With LC-ωPBE, we obtain for an O vacancy near the interface of orthorhombic HfO2(100) on amorphous SiO2 (5.0 Å into the amorphous SiO2 from interface 1, total charge 0, reaction: Si-Si + a free H atom → Si• + H-Si, or a bridge of H) (remark: one path at one site in one model; an end point may not be fully relaxed; may include a change elsewhere in the stack; more than one step, with one saddle converged; not checked against measurements) an energy of the transition state relative to the neutral site alone and a free H atom of 0.11 eV.